DFT results

We ran PBEsol on a (010)-oriented surface of InI [Cmcm, No. 63] (6.2 Å thick layer) and found that its IP is 4.7 eV.
We ran HSE06 on a (11-20)-oriented surface of Na3I2Br [P-6m2, No. 187] (6.5 Å thick layer) and found that its IP is 6.6 eV.
When a (110)-oriented surface of cubic AlP (9.7 Å thick layer) is calculated with HSE03, the IP is 6.1 eV.
Experimentally, CdSe (P63mc) has an ionisation energy of 6.65 eV. When a (11-20)-oriented surface of CdSe [P63/mmc, No. 194] (6.1 Å thick layer) is calculated with PBE, the IP is 5.8 eV.